Computed values

r²SCAN on HSE06 geometries predicts that Mn on Ti's site in anatase TiO2 (I41/amd) (charge -1, spin 2, about D2d symmetry, nucleus: Mn with 6 O at 1.90 to 2.02 Å, part of the defect and with the most spin) has a spin-up minus spin-down electron count in the atom's Voronoi cell of 3.625 electrons. PBEsol on HSE06 geometries predicts that the Mg_Zr-Ta_Zr complex in monoclinic zirconium(IV) oxide (P21/c) (charge -2, spin 1/2, about C1 symmetry, nucleus: Ta with 7 O at 2.00 to 2.25 Å, part of the defect and with the most spin) has a spin-up minus spin-down electron count in the atom's Voronoi cell of 0.456 electrons.